A (10-10)-oriented slab of scandium cobalt germanide ScCoGe (~11 Å thick, indexed on the ordered crystal's axes, outermost Sc replaced by Hf) was studied in PBEsol+DMFT, where its calculated bandgap equals 0.00 eV.

A neutral Mn vacancy defect in caesium manganese bromide (CsMnBr₃) [No. 194] (30-site supercell) was studied in PBEsol+DMFT (remark: not the ground state), where its maximum long-time d-shell magnetic moment in the paramagnetic phase equals 4.856 Bohr magnetons and its largest instantaneous d-shell moment m_inst equals 4.870 Bohr magnetons.

Within DFT (PBEsol), a (100)-oriented slab of CaFe₂SiP (roughly 8 Å in thickness, outermost Ca sites occupied by Ba) is found to have a density of states within about 0.2 eV of the Fermi energy of 0.879 states/eV per atom, a DOS spin polarization near EF of -36.74 % and a maximum site-projected spin moment of 1.554 Bohr magnetons.

Within DFT-LDA, the scandium bismuth selenide Sc₄BiSe₃ [No. 47] is found to have a density of states within about 0.4 eV of the Fermi energy of 0.608 states/eV per atom.

A neutral Co vacancy defect (11-fold site) in manganese cobalt phosphide MnCo₆P₄ [No. 187] (33-site supercell) was studied in PBEsol+DMFT, where its maximum long-time d-shell magnetic moment in the paramagnetic phase equals 3.542 Bohr magnetons and its largest instantaneous d-shell moment m_inst equals 3.695 Bohr magnetons.

Within HSE06 hybrid DFT, the intermetallic Pt₂Ag₃ (10-11) surface [No. 166] (d_slab = 4.8 Å) (remark: doubtful: it includes the strain energy of another functional's geometry) is found to have a surface energy per unit area of 1.37 J/m2.

The (010) face of diyttrium triselenide (Y₂Se₃) [No. 15] (d_slab = 6.0 Å) was studied in mBEEF (remark: doubtful: it includes the strain energy of another functional's geometry), where its surface energy per unit area equals 0.46 J/m2.

Within r2SCAN+rVV10, S substituting for P in trinickel phosphide (Ni₃P) [No. 1] (1/8 substitution) (remark: doubtful: the average over energy may be far from the value at the Fermi level itself, and can even change the other way) is found to have a density of states within about 0.4 eV of the Fermi energy of 0.623 states/eV per atom.

the manganese vanadium cobalt germanide MnV₂Co₆Ge₃ [No. 71] was studied in r2SCAN meta-GGA, where its isotropic Poisson ratio (VRH) equals 0.294, its polycrystalline longitudinal sound velocity equals 6.318 km/s, its polycrystalline shear wave velocity equals 3.411 km/s and its elastic-constant Debye temperature TD equals 499.2 K.

Within r2SCAN meta-GGA, the intermetallic CoPd₂Ni₅ (001) surface [No. 71] (d_slab = 15.0 Å) is found to have an electron work function of 4.52 eV.

Within DFT (PBEsol), the intermetallic V₂Al₃ (110) surface [No. 83] (d_slab = 8.5 Å) is found to have an electron work function of 4.10 eV.

Within HSE06 hybrid DFT, Cr substituting for Al in chalcopyrite copper aluminium disulphide (1/10 substitution) is found to have a calculated largest energy gap near the Fermi level of 1.630 eV, a calculated HOMO-LUMO energy gap ΔEHL of 1.037 eV, a net spin magnetic moment per cell of 3 Bohr magnetons and a maximum site-projected spin moment of 3.127 Bohr magnetons. Experiment gives undoped CuAlS2 (I-42d) a band gap of 3.45 eV.

The (010) face of magnesium vanadium oxide MgVO₃ [No. 63] (d_slab = 10.1 Å) was studied in DFT-LDA (remark: doubtful: it includes the strain energy of another functional's geometry), where its surface energy per unit area equals 0.90 J/m2.

S substituting for N (next to 2 Ge) in Y₂ZnGeN₄ [No. 6] (1/16 substitution) was studied in HSE06 hybrid DFT, where its calculated largest energy gap near the Fermi level equals 1.553 eV and its calculated HOMO-LUMO energy gap ΔEHL equals 0.000 eV.

Within DFT (PBEsol), the titanium cobalt nickel germanide Ti₂CoNiGe₂ [No. 26] is found to have a density of states within about 0.4 eV of the Fermi energy of 0.737 states/eV per atom.

The (100) surface of MgCu2SiSe4 [I-42m] (14.2 Å film) was studied in DFT (PBEsol), where its E_vac − E_VBM equals 5.75 eV.

Within PET-OMat-S (machine-learned potential), the intermetallic Y₄Ru₂Ag (0001) surface [No. 166] (d_slab = 7.7 Å) is found to have a surface energy per unit area of 0.82 J/m2.

As substituting for Te (site 2 of 3) in Cd₄HgSe₂Te₃ [No. 8] (1/9 substitution) was studied in HSE06 hybrid DFT (remark: doubtful), where its net spin magnetic moment per cell equals 0.000 Bohr magnetons and its maximum site-projected spin moment equals 0.000 Bohr magnetons.

the intermetallic TiAg₄ (100) surface [No. 87] (d_slab = 9.6 Å) was studied in r2SCAN meta-GGA, where its surface energy per unit area equals 1.63 J/m2.

Within v2-sregTM, the (11-20) surface of Hf4SbAsP2 [P-6m2] (9.3 Å film) is found to have a density of states within about 0.2 eV of the Fermi energy of 0.425 states/eV per atom.

Within DFT (PBEsol), intermetallic PdAu₂Zn₂ [No. 166] is found to have a volume of 15.1 Å^3/atom.

Within PBEsol+D3, a neutral Al vacancy defect (site 1 of 2) in Ga₄Al₂PAs₅ [No. 6] (24-site supercell) is found to have a calculated largest energy gap near the Fermi level of 0.564 eV and a calculated HOMO-LUMO energy gap ΔEHL of 0.000 eV.

The (001) face of tungsten molybdenum oxide WMo₂O₆ [No. 136] (d_slab = 12.1 Å) was studied in r2SCAN meta-GGA, where its average nearest-neighbour interatomic distance equals 1.954 Å, its slab thickness d between the centres of the outermost atoms equals 10.93 Å and its minimum nearest-neighbour distance equals 1.884 Å.

The (11-20) face of silver manganese selenide AgMnSe₂ [No. 160] (d_slab = 3.7 Å) was studied in HSE06 hybrid DFT (remark: not the ground state; doubtful: it includes the strain energy of another functional's geometry), where its surface energy per unit area equals 0.18 J/m2.

Within vdW-DF-cx, a neutral Te self-interstitial in magnesium cadmium mercury telluride Mg₂CdHgTe₄ [No. 82] (32-atom simulation cell, with respect to the elemental phases) (remark: doubtful: it includes the strain energy of another functional's geometry) is found to have a ΔEf of 1.49 eV.

Within DFT (PBEsol), Sc substituting for Ta in intermetallic TaCo₂Cu [No. 225] (1/8 substitution) is found to have a ΔE_sub of 0.25 eV.

the intermetallic W₂RuIr₄Cu (11-20) surface [No. 156] (d_slab = 6.8 Å) was studied in HSE06 hybrid DFT, where its calculated bandgap equals 0.00 eV.

Within r2SCAN meta-GGA, Mn substituting for Fe in intermetallic FePt₂Ni [No. 99] (1/8 substitution) is found to have a DOS spin polarization near EF of -48.06 % and a maximum site-projected spin moment of 3.878 Bohr magnetons.

Se substituting for S (4-fold site) in vanadium aluminum sulfide V₄AlS₈ [No. 216] (1/16 substitution) was studied in HISS (remark: doubtful: the cell isn't fully relaxed), where its density of states within about 0.4 eV of the Fermi energy equals 0.001 states/eV per atom, its net spin magnetic moment per cell equals 14 Bohr magnetons and its maximum site-projected spin moment equals 1.876 Bohr magnetons.

Zn substituting for Pd (site 4 of 4) in ZrMn2Pd9 [P4/mmm] (1 in 18) was studied in DFT (PBEsol), where its ΔE_sub equals -0.33 eV.

Within PET-MAD-S 1.6+D3(BJ) (machine-learned potential), the (100) face of beryllium mercury zinc sulfide Be₂HgZn₃S₆ [No. 5] (d_slab = 16.7 Å) is found to have a surface energy per unit area of 0.72 J/m2.

Within BEEF-vdW, Ca₂Ti₂S₃O₃ [No. 42] (remark: doubtful: it includes the strain energy of another functional's geometry) is found to have a formation enthalpy of -2.36 eV atom⁻¹.